{"compound": "dried amorphous SiO2, with strained, exposed Si and 1.4 free OH per nm²", "system": "O atom (in C7H5CoO2; bonded to C) of reacted CoCp(CO)2 (inserted into a surface Si-O bond), coverage 0.69 per nm²", "method": "r2SCAN ΔSCF on r2SCAN+rVV10 geometries", "remark": "its lab check passed, but had no case like this; one small patch, and a learned potential made the glass; the surface is metastable, as it has a lower form; other products may be lower", "O 1s binding energy (referenced to the vacuum level of the adsorbate-free surface, calibrated to one measured line) [eV]": 537.23, "ΔBE(O 1s) vs. the substrate peak [eV]": -0.93, "O 1s core-level shift excluding final-state screening, relative to the same line of the substrate [eV]": -0.23, "core-hole screening contribution to the O 1s BE shift relative to the substrate signal [eV]": -0.70}